First-principles data

Compound	System	Functional	Remark	Highest occupied level of the slab's upper half (relative to vacuum) [eV]	Lowest unoccupied level of the slab's upper half (relative to vacuum) [eV]
Ge(100)-(2×1), with one Cl on each dimer atom	1.28 nm² cell	r2SCAN+rVV10	-	-6.40	-5.08
NH2-functionalized reconstructed α-cristobalite SiO2(101) after replacing 0.6 NH2 per square nanometre with F	1.63 nm² slab cell	r2SCAN+rVV10	the surface is metastable, as it has a lower form	-5.82	-0.57